Simulation summary

* Rb₂UOCl₅ (I4mm, no. 107): r²SCAN+U μ_0M_s 0.043 T
* TiRuSn (Pnma, no. 62): r2SCAN meta-GGA μ_0M_s 0.095 T, spin polarisation P(EF) -3 %